formula, space group, theory, ΔEf [eV per atom]
Ba₃₁O₃₁HBr, P1, PBE0, -2.54
Mo₃TaN₆, P6₃/mcm, DFT (r2SCAN), -0.57
In13CmSe21, P1, r2SCAN+rVV10, -0.75
SnFe₆Sb₃, P6₃/m, DFT (r2SCAN), 0.19
MgLi₃Cs₄SbTe₃, P2₁/m, HSE06+D3, -1.12
MoZnCaO₅, C2/m, DFT (r2SCAN), -2.33
Ru3B, P-31m, DFT (r2SCAN), 0.14
Y₄SrSi₃O₁₃, P1, DFT (r2SCAN), -3.56
AlFe₃Ta₂Sb, Pnma, DFT (r2SCAN), -0.15
AlB31N32, P-43m, DFT (r2SCAN), -1.28
Al₂Ni₆Zr₃, R3̄m, DFT (r2SCAN), -0.51
BeMg₂S₃, Cmc2₁, hybrid DFT (HSE06), -1.42
WTaSi₄, P6₄22, DFT (r2SCAN), -0.34
KSiTe₂, I4̄2m, r2SCAN+rVV10, -0.54
Ca4Cu3Ga, Pm, DFT (r2SCAN), -0.19
Ir₄Ru₄LaSr₂CsSi₄As₄, P4mm, DFT (r2SCAN), -0.83